{"compound": "PdSe6Br2", "space_group": "P-1", "method": "r²SCAN+rVV10", "hole mass m_h at 13 degrees from [110] [m_e]": 0.87, "hole mass m_h at 4 degrees from [1−11] [m_e]": 1.1, "hole mass m_h at 27 degrees from [10−1] [m_e]": 4.0}
{"compound": "InBa2SbAs", "space_group": "P21/m", "method": "r²SCAN+rVV10", "As 4p partial density of states at the Fermi level per eV per As atom": 0.33}
{"compound": "Sn2NiSr", "space_group": "Cmcm", "method": "r2SCAN", "elastic stiffness constant C11 [GPa]": 96.5, "elastic stiffness constant C12 [GPa]": 45.0, "elastic stiffness constant C13 [GPa]": 25.8, "elastic stiffness constant C22 [GPa]": 104, "elastic stiffness constant C23 [GPa]": 58.7, "elastic stiffness constant C33 [GPa]": 123}
{"compound": "SnPtO4", "space_group": "P2/m", "method": "r²SCAN + SOC", "valence-band spin splitting Δ_v [meV]": 0.00, "VB spin-splitting coefficient α [eV Å]": 0.00, "conduction band spin-splitting energy [meV]": 0.00, "conduction band spin splitting parameter α_c [eV Å]": 0.00}